Calculated properties

CoScCl6 (C2) by r2SCAN+U+rVV10 => calculated minimum vertical gap between the valence and conduction bands 2.48 eV
trigonal F2HgO6S2 (P-3) by r2SCAN + SOC => energy separation of the spin-split valence bands 0.00 meV, spin-splitting coefficient α_VB 0.00 eV Å, CB spin splitting 0.00 meV, SOC-induced spin-splitting parameter α (conduction band) 0.00 eV Å
rhombohedral Cl6Li2SrV (R3) by r2SCAN+U => atomic volume 23 A^3/atom
trigonal Cr2O6Ta (P-31m) by r2SCAN+U => NN Cr–O separation 1.94 Å, NN Ta–O separation 2.00 Å